Calculated properties

1. Ta4N5 (I4/m, No. 87), oxygen hopping between interstitial positions, along [001], the fastest diffusion direction: r2SCAN+rVV10 + harmonic transition-state theory on rescaled r2SCAN geometries and vibrations (remark: not checked against measurements; most of the impurity would be trapped at vacancies, so a measured diffusivity would be lower) log₁₀ D (D in m²/s) at 100 °C -34.8, log₁₀ D (D in m²/s) at 400 °C -22.1, log₁₀ D (D in m²/s) at 800 °C -16.2, diffusion Ea (local Arrhenius slope, 400 °C) 2.11 eV, base-10 logarithm of the Arrhenius prefactor for diffusion in m²/s at 400 °C -6.2
2. short-circuited W(110)/Hf0.5Zr0.5O2(001)/W(110) capacitor with a polar Pca2_1 film, 8 cation planes thick, ordered alloy, bcc W strained to fit the film, single domain, polarization counted from cubic fluorite, with Ga in place of all the outermost cations and 1/2 O removed for each outermost cation at its top interface, polarized toward the top interface: r2SCAN+rVV10 (remark: not checked against measurements; an interface reacted) out-of-plane electric field in the film (negative when opposite to the polarization) 1.9 MV/cm
3. Al3InAs4 (P-43m, No. 215), potassium replacing aluminum, atomically ordered alloy: DD-RSH-CAM highest stable charge state 1 e, lowest thermodynamically stable charge state -2 e
4. bare (110)-oriented molybdenum surface, Co atom (bonded to H and 4 C, and to 3 Mo of the surface) of intact adsorbed dicobalt hexacarbonyl tert-butylacetylene, adsorption density 0.65 nm⁻²: r2SCAN ΔSCF on r2SCAN+rVV10 geometries (remark: its lab check passed, but had no case like this; partly dissociated, with a bond stretched by over 18%; its calibration, in a metal, may not carry over; less sure for a transition metal in a compound) BE(Co 2p3/2) relative to the Fermi edge with single-line experimental calibration 779.26 eV
5. the reaction CH3CH2I* → CH3CHI* + H* on Rh(111) precovered with 9.9 F per nm², 1.01 nm² cell: harmonic transition-state theory on r2SCAN+rVV10//rev-vdW-DF2 (remark: the same calculation in rev-vdW-DF2 missed its lab check on clean surfaces' barriers; the slab's lower magnetic state isn't used) log10 k_fwd (s⁻¹) at 200 °C 5.3, log10 k_fwd (s⁻¹) at 300 °C 6.5, log10 k_fwd (s⁻¹) at 400 °C 7.4
6. 4H-silicon carbide (P63mc, No. 186), defect pair of titanium replacing silicon and antisite silicon on the carbon sublattice, 4H polytype, charge -1, spin 1/2, on the quasi-cubic site of C and the quasi-cubic site of Si, about Cs symmetry, nucleus: Si with 3 Si at 2.17 Å and 1 Ti at 2.35 Å, part of the defect, 2.35 Å from the atom with the most spin: HSE (remark: the isotropic part lacks core polarization) ²⁹Si Fermi contact term 28.0 MHz, axial spin-dipolar term b of the ²⁹Si A-tensor (A∥ = a_iso + 2b) 0.45 MHz
7. GaN(0001), with OH on three in four of the top Ga atoms and H2O on the rest, reaction O-H* + Si2Cl6 → O-Si(SiCl3)Cl2* + HCl (first ligand exchange; SiCl3 = trichlorosilyl), 1.05 nm² cell: r2SCAN+rVV10 (remark: the polar slab has an unscreened field) zero-point vibrational contribution to the energy of the activated complex, relative to the separated reactants 0.01 eV, zero-point energy correction to the reaction energy from the separated reactants to the separated products -0.13 eV
8. o-phase Hf0.5Zr0.5O2(100) on an amorphous SiO2 layer, O atom (bonded to 1 Si at 1.61 Å, 1 Zr at 2.17 Å and 1 Hf at 2.49 Å; 2.9 Å from the defect's centre; 0.2 Å into the amorphous SiO2 from the interface) at an O vacancy with added Cl (charge 0; spin moment 1 μB; 0.6 Å into the orthorhombic Hf0.5Zr0.5O2 from the interface) in a stack: HSE06 ΔSCF (remark: atoms' shifts narrowly missed their lab check; one small model of the interface; the alloy is an ordered stand-in; the mean of any spin-split line; includes this model's interface dipole) O 1s core-level binding energy shift, referenced to the mean line inside orthorhombic Hf0.5Zr0.5O2 without the defect 0.48 eV
9. monoclinic zirconia (P21/c, No. 14), defect pair of an oxygen vacancy and niobium replacing zirconium, charge 0, spin 1/2, on the O site with 4 Zr at a mean 2.21 Å, about C1 symmetry, nucleus: Nb with 6 O at 2.04 to 2.26 Å, part of the defect and with the most spin: HSE (remark: not checked against measurements) ⁹³Nb quadrupole coupling constant e²Qq/h -93.1 MHz, asymmetry of the EFG tensor 0.11
10. O2 on GaAs(100)-(2×2) capped by As-S mixed dimers, associative (non-dissociative) adsorption at 0.78 nm⁻²: rev-vdW-DF2//r2SCAN+rVV10 (remark: not checked against measurements; at best metastable, as a reacted form is lower in r2SCAN+rVV10; a bond of the surface opens) adsorption energy E_ads (negative = exothermic) -1.21 eV
11. NbAl3 (I4/mmm), He trapped at a vacancy of Al, the lowest of the inequivalent Al sites, He next to 4 Nb and 8 Al, including the vacancy's formation, He taken from He gas, removed Al referred to the pure element: PBEsol on rescaled r2SCAN geometries (remark: not checked against measurements) solution energy E_sol excluding zero-point energy 3.73 eV, solution energy including r2SCAN zero-point energy 3.79 eV
12. In2O3 (amorphous), In atom (with a share of the trapped electrons; neighbours O at 2.15, 2.18, 2.19 and 2.32 Å; nearest metal In at 2.88 Å; 2.01 Å from the defect) at an O vacancy (charge 0; the missing O was bonded to 3 In; nearest metals In at 1.8 Å, In at 2.0 Å, In at 2.6 Å, In at 3.5 Å and In at 3.8 Å): LAK ΔSCF on r2SCAN geometries (remark: not checked against measurements; a learned potential made the glass; the structure isn't a minimum in HSE06) ΔEB(In 3d) with respect to the pristine-film In average -0.13 eV
13. O vacancy in a TiN(001)/amorphous Al2O3/TiN(001) stack, N = 8.6×10¹³ cm⁻², a-Al2O3 site coordinated to 3 Al, 8.7 Å from the electrode's outermost plane at interface 2: LAK (remark: one site in one model; not checked against measurements) energy to scavenge this O into the electrode by exchange with an inner N, which moves towards or into the interface (ΔE < 0 favourable) 6.22 eV
14. hafnium silicate (I41/amd, No. 141), defect pair of an oxygen vacancy and antisite silicon on the hafnium sublattice, C1-symmetric defect with net charge -2: PBEsol at r2SCAN's lattice average distance between the defect Si atom and 2 neighboring O atoms 1.951 Å
15. copper (Fm-3m, No. 225), cleavage fracture along a (100) sheet of F_i defects, fluorine sheet concentration 3.92/nm², equivalent to 1 in every 4 primitive planar cells, neutral supercell, split at an interlayer distance of 1.79 Å and then relaxed, F on the exposed face: r²SCAN q_Bader(F) -0.74 e, shortest fluorine-copper distance 2.182 Å, height h_F above the highest host surface atom 1.22 Å
16. the gas-phase oxidative addition Rh(EtCp) + CH4 → RhH(EtCp)(CH3): ωB97X-D3(BJ) interatomic distance of the former C–H bond in the product 2.34 Å, Mayer's bond order for the ruptured carbon-hydrogen bond in the reaction product 0.07, distance between the newly bonded Rh and C atoms in the product 2.02 Å, Mayer bond order (MBO) of the newly formed Rh–C bond in the product 0.97, distance between the newly bonded Rh and H atoms in the product 1.56 Å, Mayer bond order (MBO) of the newly formed Rh–H bond in the product 0.88
17. gallium and lanthanum co-doped zinc blende AlN, 4.17 at.% Ga and 4.17 at.% La on the cation sublattice, zero external stress, random alloy modelled by one Al44Ga2La2N48 SQS: r²SCAN (remark: not checked against measurements) a 4.425 Å
18. CuAu-I ordered GaInAs2, silver replacing gallium, alloy with ordered site occupancies, energetically preferred defect structure taken separately for each charge: DD-r2SCAN (remark: not checked against measurements) ΔV_rel (q = -1, EF = EV) 5.5 Å3, Ω_rel for q = -1 with EF at the conduction-band minimum -10.5 Å3, sensitivity of the defect formation energy to biaxial tensile strain in the (001) plane, charge state -1, electron chemical potential at the VBM -59 meV/%, slope of defect formation energy vs. tensile strain, uniaxial stress loading along tetragonal [100], charge -1, Fermi level at VBM -29 meV/%
19. S on O's site near the interface of amorphous Al2O3 on monolayer MoS2, 6.6 Å into the amorphous Al2O3 from interface 1, at a site bonded to 3 Al: HSE06+D3(BJ) (remark: one site in one model; shallow levels aren't counted; includes a wider rearrangement of the stack) energetically favoured charge state with the Fermi level at the valence-band maximum of single-layer MoS2 2 e, q_stable (EF = E_CBM of monolayer MoS2) 0.00 e
20. Si-O bond breaking by H3PO4(aq) in SiO2 modeled as a Si(OH)F2-OSiH3 cluster, 1 M etchant, 4 more waters treated explicitly, associative channel: ωB97M-V/SMD//B3LYP-D4 (remark: this method missed its lab check) Gibbs energy change ΔG for forming the prereaction complex from the separated reactants at 25 °C 13.9 kJ mol⁻¹, activation free energy from the separated reactants to the first transition state (Si–O bond formation) at 25 °C 29.9 kJ mol⁻¹, ΔG for forming the first intermediate, an adduct, from the separate reactants at 25 °C 15.5 kJ mol⁻¹, Gibbs energy ΔG of the 2nd intermediate (addition complex) relative to the infinitely separated reactants at 25 °C 40.1 kJ mol⁻¹, G_rel of the 3rd TS (Si-O bond-breaking step, T = 25 °C, zero at isolated reactants) 48.0 kJ mol⁻¹, G(product complex) − G(separated reactants) at 25 °C 38.4 kJ mol⁻¹
21. amorphous InGaO_x (In/Ga = 2/1), O atom (bonded to 1 In and 2 Ga; 2.80 Å from the defect) at an O vacancy (charge +2; the missing O was bonded to 3 In and 1 Ga; nearest metals In at 2.3 Å, Ga at 2.4 Å, In at 2.5 Å, In at 3.2 Å and Ga at 3.5 Å): r²SCAN (remark: such values missed their lab check; a learned potential made the glass) C_Q(¹⁷O) 4.52 MHz, asymmetry ηQ of the quadrupole coupling tensor 0.22
22. monoclinic gallium oxide, defect pair of iron replacing gallium and calcium replacing gallium, charge +1, spin 3/2, on the Ga site with 6 O at a mean 2.00 Å and the Ga site with 6 O at a mean 2.00 Å, about C1 symmetry, nucleus: O with 1 Fe at 1.74 Å, 1 Ga at 1.92 Å and 1 Ca at 2.28 Å, 1.74 Å from the atom with the most spin: PBEsol on HSE06 geometries (remark: the ground state is unsure) ¹⁷O isotropic hyperfine coupling constant -6.99 MHz, anisotropic ¹⁷O hyperfine coupling constant b (A∥ = a + 2b) 8.99 MHz, ¹⁷O quadrupolar coupling constant CQ -5.36 MHz, Voronoi atomic spin population ρ 0.299 electrons
23. crystalline Si3Ge (P-4m2) with 7.5×10²⁰ cm⁻³ of Zn impurities at 2.08% Si-site occupancy, ordered (non-random) alloy, ordered array of neutral dopants, site adjacent to 2 Si and 2 Ge atoms, undoped-host r2SCAN cell, site point group C2v, SOC off: HSE06 on r2SCAN geometries (remark: this method missed its lab check; another form is close in energy, and other methods may prefer it) computed ΔEg (undoped host, same hole density, jellium background) -0.019 eV, optical effective mass m*_opt of the dopant-free host with as many holes and a uniform neutralizing background 0.371 m0, unscreened ħω_p (undoped host, same hole concentration in jellium) 2.37 eV
24. intermediate of the gas-phase reaction Hf(CH3)2Cp2 + HOSiH2OSiH2OH → Hf(OSiH2OSiH2OH)(CH3)2Cp + CpH, singlet, whose only reacting bonds are the old H-O and the new H-C; path: direct proton transfer from the second OH; second reactant: a molecular model of a pair of neighbouring silanols; surface modeled: silica: ωB97M-V//ωB97X-D3(BJ) (remark: not checked against measurements) ΔH_298 with respect to the isolated reactants -42.1 kJ mol⁻¹